First-principles data

Formula & Symmetry & System & measured & Method & Long-wavelength refractive index (IPA) & Long-wavelength birefringence in the independent-particle approximation \\
\hline
rubidium lithium tin oxide (Rb$_{2}$Li$_{2}$SnO$_{4}$) & P-1, no. 2 & gap: G0W0, wavelength: 589, thickness: 500 & - & r2SCAN with independent particles and G0W0's gap, at long wavelengths & 1.65 & 0.054 \\
Li$_{2}$ZnSiS$_{4}$ & Pc, no. 7 & gap: HSE06, wavelength: 1030, thickness: 500 & - & r2SCAN+rVV10 with independent particles and HSE06's gap, at long wavelengths & 2.11 & 0.018 \\
Cs2TiS3 & Cmcm & gap: HSE06, wavelength: 589, thickness: 500 & - & r2SCAN+rVV10 with independent particles and HSE06's gap, at long wavelengths & 2.23 & 0.250 \\
Na$_{6}$MgSe$_{3}$S & P6$_{3}$mc, no. 186 & gap: HSE06, wavelength: 589, thickness: 500 & - & r2SCAN+rVV10 with independent particles and HSE06's gap, at long wavelengths & 1.96 & 0.015 \\
Zn$_{2}$GaSbN$_{4}$ & Pmn2$_{1}$, no. 31 & gap: HSE06, wavelength: 589, thickness: 500 & - & r2SCAN+D4 with independent particles and HSE06's gap, at long wavelengths & 2.39 & 0.035 \\
Hf$_{7}$O$_{8}$N$_{4}$ & P1, no. 1 & gap: HSE06, wavelength: 589, thickness: 500 & - & r2SCAN+rVV10 with independent particles and HSE06's gap, at long wavelengths & 2.30 & 0.030 \\
LuSBr & Pmmn, no. 59 & gap: HSE06, wavelength: 589, thickness: 500 & - & r2SCAN+D4 with independent particles and HSE06's gap, at long wavelengths & 2.11 & 0.112 \\
GaPO4 & C2 & gap: HSE06, wavelength: 589, thickness: 500 & GaPO4 (quartz type, P3121): refractive index 1.603 (at 589 nm) & r2SCAN with independent particles and HSE06's gap, at long wavelengths & 1.46 & 0.006 \\
potassium magnesium antimonide (KMgSb) & P4/nmm, no. 129 & gap: HSE06, wavelength: 589, thickness: 500 & - & r2SCAN with independent particles and HSE06's gap, at long wavelengths & 2.68 & 0.083 \\
radium dysprosium oxide (Ra$_{3}$Dy$_{4}$O$_{9}$) & R32, no. 155 & gap: HSE06, wavelength: 589, thickness: 500 & - & PBE with independent particles and HSE06's gap, at long wavelengths & 2.01 & 0.050 \\
Cs2CdI4 & C2221 & gap: HSE06, wavelength: 589, thickness: 500 & - & r2SCAN+rVV10 with independent particles and HSE06's gap, at long wavelengths & 1.86 & 0.015 \\
lead zirconate & R3c, no. 161 & gap: HSE06, wavelength: 589, thickness: 500 & PbZrO3 (Pbam): refractive index 2.18 (at 589 nm, middle principal value) & r2SCAN+rVV10 with independent particles and HSE06's gap, at long wavelengths & 2.32 & 0.030 \\
indium protactinium oxide (InPaO$_{4}$) & C2/c, no. 15 & gap: HSE06, wavelength: 589, thickness: 500 & - & r2SCAN+rVV10 with independent particles and HSE06's gap, at long wavelengths & 2.17 & 0.053 \\
tellurium trioxide & R-3c, no. 167 & gap: HSE06, wavelength: 589, thickness: 500 & - & r2SCAN with independent particles and HSE06's gap, at long wavelengths & 2.07 & 0.023 \\
Sn$_{5}$Sb$_{2}$Te$_{6}$Se$_{2}$ & P-3m1, no. 164 & gap: HSE06, wavelength: 589, thickness: 500 & - & r2SCAN+rVV10 with independent particles and HSE06's gap, at long wavelengths & 6.63 & 0.309 \\
BaS2O7 & P-1 & gap: HSE06, wavelength: 589, thickness: 500 & - & r2SCAN with independent particles and HSE06's gap, at long wavelengths & 1.51 & 0.017 \\
rubidium indium hydride (RbInH$_{2}$) & Cmcm, no. 63 & gap: HSE06, wavelength: 589, thickness: 500 & - & r2SCAN with independent particles and HSE06's gap, at long wavelengths & 2.32 & 0.956 \\
strontium manganese niobium oxide (Sr$_{3}$MnNb$_{2}$O$_{9}$) & P321, no. 150 & gap: HSE06, wavelength: 589, thickness: 500 & - & r2SCAN+U with independent particles and HSE06's gap, at long wavelengths & 2.10 & 0.034 \\
Ba(NH2)2 & C2/m & gap: G0W0, wavelength: 589, thickness: 500 & - & r2SCAN with independent particles and G0W0's gap, at long wavelengths & 1.63 & 0.080 \\
ordered Mg$_{0.5}$Cd$_{0.5}$I$_{2}$ & Cm, no. 8 & gap: HSE06, wavelength: 589, thickness: 500 & - & r2SCAN+rVV10 with independent particles and HSE06's gap, at long wavelengths & 1.98 & 0.042 \\
silver mercury chloride (Ag$_{5}$Hg$_{2}$Cl$_{9}$) & C2/m, no. 12 & gap: HSE06, wavelength: 589, thickness: 500 & - & r2SCAN with independent particles and HSE06's gap, at long wavelengths & 1.99 & 0.200 \\
ZnSc$_{2}$S$_{4}$ thiospinel & - & gap: G0W0, wavelength: 589, thickness: 500 & - & r2SCAN+rVV10 with independent particles and G0W0's gap, at long wavelengths & 2.47 & 0.000 \\
Cs$_{3}$PO$_{3}$S & P2$_{1}$/m, no. 11 & gap: HSE06, wavelength: 589, thickness: 500 & - & r2SCAN with independent particles and HSE06's gap, at long wavelengths & 1.75 & 0.056 \\
Ba$_{3}$SiO$_{3}$ & I-42m, no. 121 & gap: HSE06, wavelength: 808, thickness: 500 & - & r2SCAN with independent particles and HSE06's gap, at long wavelengths & 2.73 & 0.238 \\